Computed values

formula & system & theory & remark & result \\
\hline
amorphous HfO2 with 6.7×10¹⁴ OH/cm² & reaction O-[C6H12BO2]* + HfCl4 → O-HfCl3* + [C6H12BO2]Cl at a full inhibitor layer of pinacolborane (bound by HBpin + H* → BC6H12O2* + H2; 3.3 per nm²), less one molecule per cell,, cell footprint 1.19 nm², gas pressure set to 10 Pa & transition-state theory on ωB97M-V//r2SCAN+rVV10 & not checked against measurements; one patch of a glass that a learned potential made; with estimated vibrations & log10 of the net rate per site in s⁻¹ at 150 °C, ignoring competing reactions -4.0; log10 of the net rate per site in s⁻¹ at 250 °C, ignoring competing reactions -3.1; log10 of the net rate per site in s⁻¹ at 350 °C, ignoring competing reactions -2.7 \\
amorphous SiO2 with 4.1×10¹⁴ OH/cm² & reaction O-H* + AlHMe2 → O-AlHMe* + CH4 (AlHMe2 = hydridodimethylaluminium), 1.45 nm² periodic slab model & ωB97M-V//r2SCAN+rVV10 & not checked against measurements; one patch of a glass that a learned potential made; the gaseous product is hardly bound there; the slab has a lower form & energy of the adsorbed products relative to the separated reactants -2.10 eV \\